Simulation summary

According to optPBE-vdW, AlGeO₈Y₃ in Cm (remark: doubtful) has a hole mass (harmonic mean over directions) of 2.504 m_e.
At the r2SCAN+D3(BJ)-ATM level, Br₃FK₂V in Immm (on the lattice of K2VCl3F) shows a calculated band gap of 1.1 eV.
At the r2SCAN level, As₂In₅P₂Sb in R3m shows a formation energy of -0.3 eV per atom.
At the HISS+SOC level, AgBaCaIrN in Imma (+1% biaxial strain in the (001) plane) shows a volume of 23 Å³ per atom.